Calculated properties

RbK4AuP2 in R-3m | DFT (LDA) (remark: without LO-TO splitting) | highest-frequency Γ mode without LO–TO splitting: 321 cm^-1